Computed values

an uncharged 180° domain wall in a CuInP2S6-type monolayer of CuSbP2S6, started between two rows of mobile ions, two walls per 2 cells by r²SCAN+rVV10 (remark: not checked against measurements; the wall may be at a saddle, and functionals differ widely) → domain wall formation energy (< 0 when stripe domains are lower in energy) -0.54 meV/Å, peak polar displacement between the walls normalised to that of the uniformly polarised layer 0.97
uncharged 180° domain wall in the SnS-prototype GeS monolayer, at +4% strain along the armchair axis with the other axis held, started between two rows, two walls per 6 cells by PBEsol (remark: not checked against measurements; the wall may be at a saddle, and functionals differ widely) → domain wall formation energy (< 0 when stripe domains are lower in energy) 91.07 meV/Å, peak polar displacement between the walls normalised to that of the uniformly polarised layer 0.99
neutral 180° domain wall in SnS-type monolayer SnGeTe<sub>2</sub> with Ge and Te on top and Sn and Te at the bottom, wall initially centred on an upper-metal row, two walls per 10-cell supercell by PBEsol (remark: not checked against measurements; the wall may be at a saddle, and functionals differ widely) → domain wall formation energy (< 0 when stripe domains are lower in energy) 20.08 meV/Å, DW width, steepest-gradient estimate between rows 10.0 Å, peak polar displacement between the walls normalised to that of the uniformly polarised layer 0.94
an uncharged 180° domain wall in an SnS-type monolayer of SnGeSe2 (Ge and Se above, Sn and Se below), started on a row with an upper metal, two walls per 6 cells by PBEsol (remark: not checked against measurements; the wall may be at a saddle, and functionals differ widely) → domain wall formation energy (< 0 when stripe domains are lower in energy) 27.50 meV/Å, peak polar displacement between the walls normalised to that of the uniformly polarised layer 0.88
an uncharged 180° domain wall in an SnS-type monolayer of PbSnS2 (Sn and S above, Pb and S below), started between two rows, two walls per 10 cells by PBEsol (remark: not checked against measurements; the walls overlap; the wall may be at a saddle, and functionals differ widely) → domain wall formation energy (< 0 when stripe domains are lower in energy) 3.11 meV/Å, peak polar displacement between the walls normalised to that of the uniformly polarised layer 0.77
neutral 180° domain wall in SnS-type monolayer PbGeTe<sub>2</sub> with Ge and Te on top and Pb and Te at the bottom, wall initially centred on an upper-metal row, two walls per 6-cell supercell by PBEsol (remark: not checked against measurements; the wall may be at a saddle, and functionals differ widely) → domain wall formation energy (< 0 when stripe domains are lower in energy) 26.55 meV/Å, peak polar displacement between the walls normalised to that of the uniformly polarised layer 0.96
uncharged 180° domain wall in an NbOI2-type monolayer of NbOClBr (Cl and Br on alternate bridges, with the metals paired across Cl), started within a pair of chains, two walls per 4 cells by LDA (remark: not checked against measurements; the wall may be at a saddle, and functionals differ widely) → domain wall formation energy (< 0 when stripe domains are lower in energy) 0.08 meV/Å, peak polar displacement between the walls normalised to that of the uniformly polarised layer 0.86
uncharged 180° domain wall in a CuInP2S6-type monolayer of CuGaP2Se6, started between two rows of mobile ions, two walls per 2 cells by PBEsol (remark: not checked against measurements; the wall may be at a saddle, and functionals differ widely) → domain wall formation energy (< 0 when stripe domains are lower in energy) -7.00 meV/Å, peak polar displacement between the walls normalised to that of the uniformly polarised layer 1.03